DFT results

Task: estimate the DFT (PBEsol) result for Co substituting for Cr in a sheet of Cr2F3Cl3 (12.5% Co) (remark: doubtful).
Answer: valence band maximum below the vacuum level 6.14 eV

Q: What does HSE06 hybrid DFT give for the (11-20) surface plane of Cd2SSe in P3m1 (10.5 Å film)?
A: The valence band maximum below the vacuum level is 6.46 eV.

Task: estimate the DFT (PBE) result for the (11-20) surface plane of potassium lutetium tetrafluoride in R-3m (3.9 Å film).
Answer: valence band maximum below the vacuum level 7.28 eV

Q: What does PBE+D4 give for the (11-20) surface plane of Al5P2As3 in R3m (4.0 Å film)?
A: The valence band maximum below the vacuum level is 5.78 eV.

Experimentally, GaN (P63mc) has an ionisation energy of 7.5 eV (p-type; sum of electron affinity and band gap).
Task: estimate the PBE0@PBE result for the (110) surface plane of zincblende gallium nitride (6.4 Å film).
Answer: valence band maximum below the vacuum level 7.03 eV

As measured, BaTe (cubic, Fm-3m) has an ionisation energy of 4.8 eV (298 K, photoelectric threshold).
Q: What does PBE+D3 give for the (110) surface plane of rocksalt barium telluride in Fm-3m (12.5 Å film)?
A: The valence band maximum below the vacuum level is 3.24 eV.

Task: estimate the HSEsol result for the (11-20) surface plane of wurtzite boron phosphide in P63mc (6.3 Å film).
Answer: valence band maximum below the vacuum level 6.16 eV

Task: estimate the RPBE result for the (11-20) surface of InGaAsSb in R3m (8.8 Å film).
Answer: valence band maximum below the vacuum level 4.65 eV

When the (110) surface of ZnSe (F-43m) is measured, the ionisation energy is 6.82 eV ((110) face, photothreshold).
Task: estimate the r2SCAN+D3(BJ) result for the (110) surface plane of zincblende zinc selenide in F-43m (15.9 Å film).
Answer: valence band maximum below the vacuum level 5.95 eV

Experimentally, InAs (F-43m) has an ionisation energy of 5.31 eV (photothreshold).
Q: What does TPSS give for the (10-10) surface plane of wurtzite indium arsenide (15.1 Å film)?
A: The valence band maximum below the vacuum level is 4.87 eV.

Q: What does HSE06@PBE give for the (100) surface plane of rutile-type zirconia (4.9 Å film)?
A: The valence band maximum below the vacuum level is 8.81 eV.

Q: What does DFT-LDA give for the (110) surface plane of thortveitite (scandium disilicate) (10.1 Å film)?
A: The valence band maximum below the vacuum level is 7.54 eV.

Task: estimate the HSE06 hybrid DFT result for the (010) surface plane of TaVO5 (tantalum vanadium oxide) in P21/m (9.3 Å film).
Answer: valence band maximum below the vacuum level 7.38 eV

Measurements on Na3Sb (P63/mmc) find an ionisation energy of 3.1 eV (film, photoelectric threshold energy, photoemission threshold).
Q: What does SCAN give for the (0001) surface plane of hexagonal sodium antimonide in P63/mmc (19.1 Å film)?
A: The valence band maximum below the vacuum level is 2.87 eV.

Q: What does DFT-LDA give for the (110) surface of thortveitite-type In2Ge2O7 in C2/m (10.5 Å film)?
A: The valence band maximum below the vacuum level is 7.69 eV.

Q: What does DFT (PBE) give for a (110) film of gallium antimonide (about 9 Å thick)?
A: The valence band maximum below the vacuum level is 4.30 eV.

Task: estimate the HSE06@PBE result for the (100) surface of LaSi2NbO8 in I-4m2 (3.4 Å film).
Answer: valence band maximum below the vacuum level 7.94 eV

Task: estimate the optB88-vdW result for the (100) surface of SrCaH4 in Pmn21 (5.6 Å film).
Answer: valence band maximum below the vacuum level 4.46 eV

Q: What does DFT (PBE) give for the (11-20) surface of LiNbS3 in R3c (12.6 Å film)?
A: The valence band maximum below the vacuum level is 6.09 eV.

Task: estimate the r2SCAN meta-GGA result for a sheet of HfZrO3Te in Pmm2 (2 layers) (remark: doubtful).
Answer: valence band maximum below the vacuum level 5.28 eV

Q: What does DFT (PBEsol) give for the (110) surface plane of tetragonal magnesium fluoride (16.4 Å film)?
A: The valence band maximum below the vacuum level is 8.85 eV.

Task: estimate the r2SCAN meta-GGA result for a sheet of BiSbS3.
Answer: valence band maximum below the vacuum level 6.11 eV

Q: What does rev-vdW-DF2 give for the (11-20) surface plane of In2AlP2As in P3m1 (10.4 Å film)?
A: The valence band maximum below the vacuum level is 5.43 eV.

Q: What does HSE06@PBE give for the (11-20) surface plane of anti-CdCl2-type cesium oxide (8.3 Å film)?
A: The valence band maximum below the vacuum level is 3.18 eV.

Q: What does HSE06@PBE give for the (11-20) surface of MgZnO2 in P-6m2 (3.5 Å film)?
A: The valence band maximum below the vacuum level is 6.16 eV.

Q: What does DFT (PBEsol) give for the (110) surface plane of Ba2S3 (barium sulfide) in I41md (6.2 Å film)?
A: The valence band maximum below the vacuum level is 4.03 eV.

In the lab, SrF2 (Fm-3m) shows an ionisation energy of 10.96 eV (printed as work function, counted from valence band top).
Q: What does PW91 give for the (111) surface plane of cubic strontium fluoride in Fm-3m (10.2 Å film)?
A: The valence band maximum below the vacuum level is 7.73 eV.

Q: What does SCAN give for a sheet of hafnium trisulfide?
A: The valence band maximum below the vacuum level is 6.19 eV.

Task: estimate the r2SCAN meta-GGA result for the (001) surface plane of Mg2ZnO3 (magnesium zinc oxide) in Immm (13.6 Å film).
Answer: valence band maximum below the vacuum level 4.56 eV

Q: What does DFT (PBEsol) give for the (100) surface plane of hafnium titanate in C2/m (15.0 Å film)?
A: The valence band maximum below the vacuum level is 6.06 eV.

Task: estimate the rev-vdW-DF2 result for the (010) surface of GeSiO4 in Cmmm (9.3 Å film).
Answer: valence band maximum below the vacuum level 7.79 eV

Q: What does DFT-LDA give for a sheet of Si3GeC2O4 in C2 (2 layers) (remark: doubtful)?
A: The valence band maximum below the vacuum level is 6.25 eV.